formula  space group  case  functional  remark  result
YScRh₂Te₂  #122  -  r²SCAN+rVV10  -  elastic shear modulus 52 GPa; E 136 GPa
MgC₂ (magnesium acetylide)  #136  -  DFT (r2SCAN)  -  electron density-of-states effective mass 0.51 mₑ; hole DOS mass 3.73 mₑ; minimum energy separation to the next conduction band for states near the CBM 2.53 eV; effective electron mass m_n* in the direction of lowest mass 0.33 mₑ; electron effective mass in the heaviest direction 1.29 mₑ; abs(E_c↑ − E_c↓) 0.00 eV
Fe₄GaSb  #156  -  DFT (r2SCAN)  -  mass per unit volume 8.46 g cm⁻³; cohesive energy of the solid 3.87 eV/atom; DOS at E_F 0.797 per eV per atom
Ce₂BiO₆  #139  -  r²SCAN+rVV10  -  magnetic moment per atom 0.00 μB per atom
Cd(OH)F (cadmium hydroxyfluoride)  #160  -  r²SCAN+rVV10  -  magnetic moment per atom 0.00 μB per atom
Y₃Ir₂In₃  #189  -  DFT (r2SCAN)  -  formation enthalpy -0.74 eV/atom
VNiB₃  #141  -  DFT (r2SCAN)  -  elastic shear modulus 185 GPa; E 458 GPa
Mg11V10O21  P-3m1  -  DFT (r2SCAN)  -  volume 9.6 Å³/atom
Ba₄CoTa₂NbO₁₂  #166  neutral point defect v_O, O-rich  DFT (r2SCAN)  -  formation energy 6.10 eV
BaSr₂Cu₂Cd₂P₄  #147  -  hybrid DFT (HSE06)  -  formation enthalpy -0.80 eV/atom
InZr₂CS₂(0001) surface  #164  -  DFT (r2SCAN)  -  E_vac − E_F 3.76 eV
KLi2Zr3Rh2Pt2Bi3Te2  P-4m2  -  hybrid DFT (HSE06)  -  theoretical bandgap 0.07 eV
Sr2Nd2O5  R-3m  -  hybrid DFT (HSE06)  4f levels left out  theoretical bandgap 5.09 eV
TaNb₂Ge₆  #21  slab: large  DFT (r2SCAN)  -  E_ads(H) − E_ads(Cl) (r2SCAN) 1.71 eV
Gd₄IrTe₃(100) surface  #217  -  r²SCAN+rVV10  -  E_vac − E_F 3.23 eV
SrGa₂Te₄  #125  -  G0W0 from r²SCAN (with r²SCAN's spin-orbit coupling added)  -  theoretical minimum direct band gap (G0W0+SOC) 1.09 eV; lowest direct bandgap relative to the fundamental bandgap (one-shot GW with spin-orbit interaction) 0.00 eV
CeRu₂P₂(001) surface  #139  -  DFT (r2SCAN)  -  E_vac − E_F 1.74 eV
K2Hf6N3S6  P-31m  -  DFT (r2SCAN)  -  elastic shear modulus 50 GPa; E 124 GPa
Zr3B2CS2  P3m1  -  DFT (r2SCAN)  -  formation enthalpy -1.16 eV/atom
Mg₁₂Cd₅Zn₁₂GeSe₃₀  #8  -  HSEsol  -  theoretical bandgap 1.51 eV
Mg2GeO4  Fd-3m  -  DFT (r2SCAN)  -  formation enthalpy -2.57 eV/atom
Zn₁₉S₁₈(0001) surface  #156  -  DFT (r2SCAN)  may be polar  surface energy γ 0.82 J/m²
Be2GeSi5As4  Cm  -  HSE06 with spin-orbit coupling  -  theoretical bandgap 1.19 eV
Ga₇AlO₁₂  #148  -  r²SCAN+rVV10  -  K_0 242 GPa
Cu₂Ti₈Se₁₆I(0001) surface  #160  -  r²SCAN+rVV10  -  surface energy γ 0.10 J/m²
HfFe  #221  -  DFT (r2SCAN)  -  magnetic moment per atom 0.00 μB per atom
ZrPtGe  #216  -  DFT (r2SCAN)  -  magnetic moment per atom 0.00 μB per atom
Rb₂Mg₂BrCl₅  #123  -  hybrid DFT (HSE06)  -  theoretical E_g^dir 5.41 eV
LiBa₂OsO₆  #225  -  r²SCAN+U  -  mass per unit volume 7.09 g cm⁻³; signed distance to the hull of all other phases (positive above) -58 meV per atom
V₁₄Ge₇C₈  #187  -  DFT (r2SCAN)  -  volume 11.6 Å³/atom
WC-type chromium monocarbide  -  -  DFT (r2SCAN)  -  formation enthalpy 0.09 eV/atom
Tl₂Mo₃O₁₂  #148  -  r²SCAN+U  -  volume 19.8 Å³/atom